r²SCAN run on Ti3Nb4Mo2 (C2/m) finished: σ_abs/V for a small spherical nanoparticle in water at λ = 400–700 nm = 12 μm²/μm³, σ_abs/V for a small spherical nanoparticle in water at λ = 700–1350 nm = 3.7 μm²/μm³
HSE06 run on F6 Fe1 Pd1 (No. 148) finished: magnitude of the largest Fe magnetic moment within atomic spheres = 4.05 μB, magnitude of the largest Pd magnetic moment within atomic spheres = 0.60 μB
r²SCAN run on Sr2 Zn3 (No. 63) finished: reflectivity (450 nm) = 63 %, reflectivity (550 nm) = 71 %, reflectivity (633 nm) = 70 %, reflectivity (650 nm) = 70 %
r²SCAN run on Co1 Sc2 Zr1 (No. 44) finished: Vzz(Zr) = 10.6 ×10²¹ V/m², electric field gradient asymmetry η at the zirconium nucleus = 0.22, Zr quadrupolar coupling magnitude = 45.2 MHz, maximum zirconium nuclear quadrupole resonance (NQR) frequency = 13.4 MHz, Vzz(Co) = -3.72 ×10²¹ V/m², electric field gradient asymmetry η at the cobalt nucleus = 0.26
r²SCAN+rVV10 run on C₁₀H₂₀ClNO₃ (No. 9) finished: [101]-direction electron mass = 43 m₀
r²SCAN run on C2 U1 W1 (No. 62) finished: 44 component of the elastic stiffness tensor in Voigt notation = 152 GPa, 55 component of the elastic stiffness tensor in Voigt notation = 184 GPa, 66 component of the elastic stiffness tensor in Voigt notation = 150 GPa
r²SCAN run on Ru2 Sb1 Zn1 (No. 225) finished: σ_abs/V for a small spherical nanoparticle in water at λ = 400–700 nm = 14 μm²/μm³, σ_abs/V for a small spherical nanoparticle in water at λ = 700–1350 nm = 10 μm²/μm³
r²SCAN+rVV10 run on Bi3 Ca2 Sn2 (No. 12) finished: 44 component of the elastic stiffness tensor in Voigt notation = 21.2 GPa, 55 component of the elastic stiffness tensor in Voigt notation = 12.6 GPa, 66 component of the elastic stiffness tensor in Voigt notation = 21.6 GPa, 15 component of the elastic stiffness tensor in Voigt notation = 3.2 GPa, 25 component of the elastic stiffness tensor in Voigt notation = -4.8 GPa, 35 component of the elastic stiffness tensor in Voigt notation = 7.2 GPa